| Crystal | Symmetry | System | Method | Remark | Result |
|---|---|---|---|---|---|
| fcc Cu | - | at the r2SCAN equilibrium geometry | r2SCAN meta-GGA | - | ρ₀λ figure of merit in the constant-mean-free-path approximation 6.57 ×10⁻¹⁶ Ω m² |
| CrB-type YSi | Cmcm | - | DFT (PBEsol) | not checked against measurements | product of bulk resistivity and electron mean free path for current along a, with constant mean free path 54.1 ×10⁻¹⁶ Ω m²; (ρ₀λ)_b, constant mean free path 31.1 ×10⁻¹⁶ Ω m²; product of bulk resistivity and electron mean free path for current along c, with constant mean free path 7.95 ×10⁻¹⁶ Ω m²; direction-averaged ρ₀λ product (constant mean free path approximation) 17.0 ×10⁻¹⁶ Ω m² |